Computed values

amorphous InGaZnO$_4$ with an amorphous SiO$_2$ overlayer (model #2), O atom (bonded to 1 H at 0.97 Å, 1 Ga at 1.83 Å and 1 In at 2.23 Å; bonded to the added H; 2.0 Å into the amorphous InGaZnO4 from the interface) at an O vacancy with added H (charge +3; 2.4 Å into the amorphous InGaZnO4 from the interface) in a stack | HSE06 ΔSCF (remark: atoms' shifts narrowly missed their lab check; one small model of the interface; includes a wider rearrangement of the stack; an unsure alignment; atoms move off their sites; the passivant doesn't stay bonded at the defect) | O 1s CLS vs. mean BE inside defect-free a-InGaZnO$_4$ 2.03 eV
the reaction Al(C2H5)3* → Al(C2H5)2* + C2H5* on Al-terminated Al3Ti(110) precovered with 17.1 Al per nm², 1.4 nm² cell | RPBE//rev-vdW-DF2 (remark: the surface itself rearranges; the reactant is unbound in this method, so this means little) | reaction barrier measured from the adsorbed reactant 0.13 eV
β-Si3N4(0001) with 6.0 NH2 and 6.0 NH per nm², C atom (in C8H20N3W; bonded to N and 3 C; one of 2 alike) of the adsorbed product of the step N-W(NtBu)2(NMe2)* + NH3 → N-W(NtBu)2(NH2)* + HNMe2 (earlier: W(NtBu)2(NMe2)2 binds at N-H and loses NMe2 as HNMe2), coverage 0.67 per nm² | r2SCAN on r2SCAN+rVV10 geometries (remark: the product may have lower forms) | ground-state partial charge on C from Bader analysis 0.46 e | Bader charge on C in the core-hole state, including the charge of the hole -0.66 e | screening electrons gained by the adsorbate with the core hole (Bader count, which overstates charge transfer) 0.13 | spread of the C 1s initial-state shifts across like atoms (highest minus lowest) 0.13 eV
bare Cu2O(111), reaction WF6 → WF5* + F* (dissociative adsorption), in-plane supercell area of 1.24 nm² | r2SCAN+rVV10 (remark: other bonds change too) | ΔZPE (adsorbed reactants → transition state) -0.02 eV | zero-point correction to E$_{TS}$ − E(separated reactants) -0.01 eV | zero-point correction to the reaction energy from the separated reactants to the product -0.03 eV
Si(100)-(2×1), with one OH and one H on each dimer, and every OH on the same side of the row, C atom (bonded to 3 H and N; one of 8 alike) of intact adsorbed Zr(NMe2)4, coverage 0.85 per nm² | HSE06 ΔSCF on r2SCAN+rVV10 geometries (remark: not checked against measurements; the surface is metastable, as it has a lower form; at best metastable, as a reacted form is lower) | ΔE$_B$ C 1s relative to Zr(NMe2)4 in the gas phase, C with 3 H and N neighbours, averaged over 8 atoms -1.31 eV
bare Cu(100), ordered monolayer of the carboxylic acid C8H8O2 (R-COOH → RCOO* + ½ H2, R = benzyl), 4.51 molecules per nm², 2 per cell | r2SCAN+rVV10 on rev-vdW-DF2 geometries (remark: this kind of calculation missed its lab check; such changes were mostly too negative) | work function shift ΔΦ on coating -0.68 eV
hydroxylated bixbyite In2O3(111), with 3.4 bridging OH per nm², reaction OH* + EtOH → OEt* + H2O (surface group's replacement), 1.78 nm² cell | ωB97M-V//r2SCAN+rVV10 (remark: not checked against measurements) | E$_{ads}$ of the unreacted molecule (negative = bound) -1.24 eV | E(separated products) − E(separated reactants) -0.15 eV | E$_{rxn}$ with the gaseous product still adsorbed, relative to the separated reactants -0.91 eV | energy of desorption of the gaseous product 0.76 eV
HCOO(ads) → CO$_2$(ads) + H(ads) on the Ir(100) surface | optB88-vdW//rev-vdW-DF2 (remark: not checked against measurements) | reaction energy relative to isolated adsorbed species, without coadsorbate interactions 0.20 eV